Calculated properties

## CS$_{2}$ in Pbcn, No. 60
r²SCAN+D3(BJ) results
volume: 26.4 Å³/atom

## In4GaB2N7 in Imm2
MACE-MPA-0 (machine-learned potential) results
volume: 11.8 Å³/atom

## TiIrGe in P-62m
MACE-MPA-0 (machine-learned potential) results
volume: 15.4 Å³/atom

## Hg2PoTe in P4/mmm, +3% uniaxial strain along [110]
HSE12 results
volume: 29.6 Å³/atom

## ZrSc$_{2}$Ti$_{3}$Sn$_{3}$ in Amm2, No. 38
PET-MAD-S 1.6 (machine-learned potential) results
remark: doubtful: it relaxed to a cell whose proportions differ from the given one's by over 8%
volume: 21.4 Å³/atom

## TaRuNiSi$_{3}$ in R3m, No. 160
PBEsol results
volume: 14.9 Å³/atom

## C$_{2}$H$_{4}$S$_{2}$ in Pna2$_{1}$, No. 33
r²SCAN+D4 results
volume: 13.9 Å³/atom

## Ti$_{3}$Pt$_{4}$Bi$_{4}$ in I$\bar{4}$2m, No. 121
PBEsol results
volume: 22.5 Å³/atom